First-principles data

When ordered MoS₀.₂₅Se₁.₇₅ in Pm (ε = +2% along [100], all other strain components zero) is calculated with r2SCAN+D3(BJ), the hole mass (harmonic mean over directions) is 0.855 m_e, the energy relative to the unstrained cell is 4.603 meV/atom and the uniaxial stress, positive in tension is 3.584 GPa.

As measured, CuBr (F-43m) has a hole mass of 1.4 m_e (weighted average). We ran GFN1-xTB (tight binding) on gamma-CuBr in F4̄3m and found that its hole mass (harmonic mean over directions) is 2.054 m_e.